DFT results

* Ir1 Na1 O6 Sm2 (space group #14): r2SCAN shifted to the HSE06 gap (remark: 4f levels left out) calculated onset above band gap 0.00 eV, onset of direct absorption at 10 per μm 1.56 eV, direct absorption at 589 nm 8.9 per μm, efficiency of an ideal solar cell 0.5 μm thick by direct absorption 29.0 %
* Fe2 H1 Na1 O8 P2 (space group #2): r2SCAN+U electron density of states mass 0.75 m_e, effective density of conduction states at 300 K 1.6e+19 per cm³, distance to the next conduction band of its spin 0.21 eV, distance to the conduction bottom of the other spin 0.13 eV, hole density of states mass 22 m_e, effective density of valence states at 300 K 2.5e+21 per cm³
* Ta3I7 (space group Cmce): r2SCAN+rVV10 formation energy -0.55 eV per atom
* Ir1 Pd1 Ti2 (space group #123): r²SCAN mean Bader charge (Ti) 1.41 e, mean Bader charge (Ir) -1.68 e, mean Bader charge (Pd) -1.15 e
* O6 Sb2 W1 (space group #2): r²SCAN nearest neighbours (W–O) 1.79 Å, nearest neighbours (Sb–O) 1.99 Å
* C<sub>8</sub>H<sub>8</sub>ClNO<sub>2</sub> (space group #4): r2SCAN+rVV10 hole mass (at 19° from a) 11 m_e, hole mass (at 19° from the normal to the ab plane) 21 m_e, hole mass (along b) 22 m_e
* B1 La1 Ni3 Pt1 (space group #191): r²SCAN mean Bader basin volume (La) 19.1 Å³, mean Bader basin volume (Ni) 12.1 Å³, mean Bader basin volume (Pt) 19.5 Å³, mean Bader basin volume (B) 7.9 Å³
* Br4 Li2 Mg1 (space group #65): HSE calculated band gap 5.80 eV
* Ca2 Ga1 Rh5 Si2 (space group #127): r²SCAN states at the Fermi level 0.26 per eV per atom
* Cu3 Pd4 Ti2 (space group #12): r²SCAN volume 13.8 Å³ per atom
* C9H15CoNO7P2 (space group #9): r2SCAN+rVV10 bulk over shear modulus 2.25, longitudinal sound speed 4.87 km/s, transverse sound speed 2.57 km/s, mean sound speed 2.88 km/s, Debye temperature 413 K, minimum lattice thermal conductivity 1.3 W/(m K)
* Be1 Bi1 F6 K1 (space group #11): r²SCAN nearest neighbours (Be–F) 1.54 Å, nearest neighbours (Bi–F) 2.31 Å, nearest neighbours (K–F) 2.75 Å
* Mg1 Y3 Zn2 (space group #123): r²SCAN field gradient Vzz (Mg) -0.01 ×10²¹ V/m², field gradient Vzz (Zn) -0.23 ×10²¹ V/m², field gradient's asymmetry (Zn) 0.00, quadrupole coupling size (Zn) 0.667 MHz, highest NQR line (Zn) 0.200 MHz
* potassium dichromate (space group #15): r²SCAN bulk modulus 24 GPa
* Ti6O11(OH)2 (space group C2/m): r²SCAN calculated band gap 3.43 eV
* Bi2 Sc3 Se1 (space group #12): r2SCAN+rVV10 mean Bader basin volume (Sc) 12.4 Å³, mean Bader basin volume (Bi) 39.0 Å³, mean Bader basin volume (Se) 31.8 Å³